First-principles data

At the r²SCAN+rVV10 level, interstitial Ti in stibnite Sb2S3 [Pnma] (remark: the spin is unsure; a lower state may be missing; this charge state isn't settled) shows an on-site magnetic moment of Ti in the +3 charge state, integrated over the PAW sphere of 0.80 μB and an on-site magnetic moment of Ti in the -3 charge state, integrated over the PAW sphere of 0.72 μB.